Computed values

LuLiCs₂F₆ (#225) by r2SCAN+rVV10 => magnetization M 0.00 Bohr magnetons per atom
NiO₂H (#31) by r2SCAN+U+rVV10 => magnetization M 0.25 Bohr magnetons per atom
Cu₃LuS₃ (#148) by HSE06 hybrid DFT => magnetization M 0.00 Bohr magnetons per atom
Fe₂RbBr₂F₅ (#139) by r2SCAN+rVV10 => magnetization M 0.00 Bohr magnetons per atom
Bi₂LuLi₃ (#164) by r2SCAN meta-GGA => magnetization M 0.00 Bohr magnetons per atom
AuTlBr₂ (#140) by r2SCAN+rVV10 => magnetization M 0.00 Bohr magnetons per atom
GaMg₂CuS₄ (#82) by r2SCAN+rVV10 => magnetization M 0.00 Bohr magnetons per atom
Ga₃Os (#136) by r2SCAN meta-GGA => magnetization M 0.00 Bohr magnetons per atom
VZrCsF₇ (#63) by r2SCAN meta-GGA => magnetization M 0.00 Bohr magnetons per atom
CsFeRuAs2 (P4/nmm) by r2SCAN meta-GGA => magnetization M 0.00 Bohr magnetons per atom
MoCrLa₂O₆ (#87) by DFT (PBE) => magnetization M 0.00 Bohr magnetons per atom
BeYEuF₇ (#146) by r2SCAN meta-GGA (remark: the magnetic order is undecided) => magnetization M 0.70 Bohr magnetons per atom